According to r2SCAN ΔSCF on r2SCAN+rVV10 geometries, a Cl atom (in Cl4Si2; bonded to Si, and to Si of the surface; Cl-Si 2.22 Å, Cl-surface Si 2.33 Å) of reacted Si2Cl6 (split into Cl4Si2 (on N and Si) and 2 × Cl (on Si)) on bare β-Si3N4(0001) (coverage 0.67 per nm²) (remark: not checked against measurements; the surface is metastable, as it has a lower form; other products may be lower) has a Cl 2p3/2 core-level shift (CLS) from the line of Cl bound to Si in gas-phase Si2Cl6 of -0.40 eV, a ΔBE_initial(Cl 2p3/2) vs. Cl bonded to Si in Si2Cl6(g) of 1.17 eV and a screening contribution to the Cl 2p3/2 binding energy shift with respect to Cl bound to Si in gaseous Si2Cl6 of -1.57 eV.
At the HSE06 ΔSCF on r2SCAN+rVV10 geometries level, a Cl atom (bonded to 2 Zn of the surface) of reacted MoO2Cl2 (split into ClMoO2 (on O and Zn) and Cl (on Zn)) on ZnO(10-10) (wurtzite, clean surface) (coverage 0.75 per nm²) (remark: not checked against measurements; other products may be lower) shows a Cl 2p3/2 core-level shift (CLS) from the line of Cl bound to Mo in gas-phase MoO2Cl2 of -2.98 eV.
At the r2SCAN ΔSCF on r2SCAN+rVV10 geometries level, a Cl atom (in Cl3Hf; bonded to Hf) of the adsorbed product of the step HfCl4 → HfCl3* + Cl* on bare Ta(110) slab (coverage 0.81 per nm²) (remark: not checked against measurements; the product may have lower forms; a charge-transfer final state, so the main line may lie higher) shows a BE(Cl 2p3/2) + Φ(adsorbate-free surface) − BE(Cl 2p3/2, Cl bonded to Hf in HfCl4 gas) of -2.35 eV and a Cl 2p3/2 BE shift due to final-state effects, referenced to Cl bound to Hf in HfCl4 vapor (WF of the adsorbate-free surface added to the BE) of -2.14 eV.
According to r2SCAN ΔSCF on r2SCAN+rVV10 geometries, a Cl atom (in Cl4W; bonded to W, and to 2 Cu of the surface) of the adsorbed product of the step WCl5 → WCl4* + Cl* on bare Cu(111) slab (coverage 1.14 per nm²) (remark: not checked against measurements; may be in another magnetic state; the product may have lower forms) has a BE(Cl 2p3/2) + Φ(adsorbate-free surface) − BE(Cl 2p3/2, Cl bonded to H in HCl gas) of -4.33 eV, a Cl 2p3/2 BE shift, initial-state part (adsorbate-free surface WF added, reference: Cl bonded to H in gas-phase HCl) of 0.58 eV and a Cl 2p3/2 BE shift due to final-state effects, referenced to Cl bound to H in HCl vapor (WF of the adsorbate-free surface added to the BE) of -4.91 eV.
According to RPBE ΔSCF on r2SCAN+rVV10 geometries, a Cl atom (bonded to Ir of the surface; one of 3 alike) of reacted SnCl4 (split into ClSn (on Ir) and 3 × Cl (on Ir)) on Ir(111)-(2×2) with 0.25 ML of O in fcc sites (coverage 0.98 per nm²) (remark: not checked against measurements; other products may be lower) has a BE(Cl 2p3/2) + Φ(adsorbate-free surface) − BE(Cl 2p3/2, Cl bonded to Sn in SnCl4 gas) of -3.28 eV.
According to PBEsol ΔSCF on r2SCAN+rVV10 geometries, a Cl atom (in BClHO; bonded to B; accepting an H bond from O) of the adsorbed product of the step O-BCl2* + H2O → O-BCl(OH)* + HCl (earlier: BCl3 binds at O-H and loses Cl as HCl) on amorphous InGaZnO4 surface at a coverage of 6.9 OH per nm² (coverage 0.86 per nm²) (remark: not checked against measurements; one small patch, and a learned potential made the glass; the surface is metastable, as it has a lower form; the product may have lower forms) has a Cl 2p3/2 core-level shift (CLS) from the line of Cl bound to B in gas-phase BCl3 of -2.60 eV.
According to r2SCAN ΔSCF on r2SCAN+rVV10 geometries, a Cl atom (bonded to Al, and to 2 Mo of the surface) of intact adsorbed AlMeCl2 on bare Mo(110) (coverage 0.89 per nm²) (remark: not checked against measurements; at best metastable, as a reacted form is lower) has a core-level Cl 2p3/2 binding-energy shift (relative to Cl bonded to Al in gaseous AlMeCl2, after adding the adsorbate-free surface's work function) of -1.93 eV, an initial-state part of the Cl 2p3/2 shift (relative to Cl bonded to Al in gaseous AlMeCl2, after adding the adsorbate-free surface's work function) of 1.25 eV and a final-state (screening) part of the Cl 2p3/2 shift (relative to Cl bonded to Al in gaseous AlMeCl2, after adding the adsorbate-free surface's work function) of -3.18 eV.
According to r2SCAN ΔSCF on r2SCAN+rVV10 geometries, a Cl atom (bonded to Ti of the surface; one of 2 alike) of reacted SnCl4 (split into Cl2Sn (on Si and Ti) and 2 × Cl (on Ti)) on bare C54-TiSi2(001) (coverage 0.64 per nm²) (remark: not checked against measurements; the thin slab distorts; the surface is metastable, as it has a lower form; other products may be lower) has a BE(Cl 2p3/2) + Φ(adsorbate-free surface) − BE(Cl 2p3/2, Cl bonded to Sn in SnCl4 gas) of -4.55 eV, a Cl 2p3/2 BE shift, initial-state part (adsorbate-free surface WF added, reference: Cl bonded to Sn in gas-phase SnCl4) of -2.06 eV and a Cl 2p3/2 BE shift due to final-state effects, referenced to Cl bound to Sn in SnCl4 vapor (WF of the adsorbate-free surface added to the BE) of -2.49 eV.
According to r2SCAN ΔSCF on r2SCAN+rVV10 geometries, a Cl atom (bonded to Ga; accepting 2 H bonds from O) of intact adsorbed GaMe2Cl on low-cristobalite SiO2 (101) facet terminated by single silanols at 4.9/nm² (coverage 0.61 per nm²) (remark: not checked against measurements) has a core-level Cl 2p3/2 binding-energy shift (relative to Cl bonded to Ga in gaseous GaMe2Cl) of -0.55 eV, an initial-state part of the Cl 2p3/2 shift (relative to Cl bonded to Ga in gaseous GaMe2Cl) of 0.22 eV and a final-state (screening) part of the Cl 2p3/2 shift (relative to Cl bonded to Ga in gaseous GaMe2Cl) of -0.77 eV.
At the PBEsol ΔSCF on r2SCAN+rVV10 geometries level, a Cl atom (bonded to Si, and to Mg of the surface; Cl-Si 2.11 Å, Cl-surface Mg 2.75 Å) of intact adsorbed SiHCl3 on bare MgO(100) (coverage 0.71 per nm²) (remark: not checked against measurements; a bond of the surface opens) shows a Cl 2p3/2 core-level shift (CLS) from the line of Cl bound to Si in gas-phase SiHCl3 of -2.39 eV.
At the HSE06 ΔSCF on r2SCAN+rVV10 geometries level, a Cl atom (bonded to Ga of the surface) of reacted Cl2 (split into Cl (on As) and Cl (on Ga)) on pristine GaAs (110) facet (coverage 0.74 per nm²) (remark: not checked against measurements; other products may be lower) shows a Cl 2p3/2 core-level shift (CLS) from Cl bonded to Cl in the free Cl2 molecule of -5.06 eV.
According to PBEsol ΔSCF on r2SCAN+rVV10 geometries, a Cl atom (in Cl3Si; bonded to Si, and to Hf of the surface) of reacted SiCl4 (split into Cl3Si (on Hf and O) and Cl (on Hf)) on bare (001) surface of monoclinic HfO2 (coverage 0.95 per nm²) (remark: not checked against measurements; the surface is metastable, as it has a lower form; includes a rearrangement of the slab; other products may be lower) has a Cl 2p3/2 core-level shift (CLS) from the line of Cl bound to Si in gas-phase SiCl4 of -0.74 eV.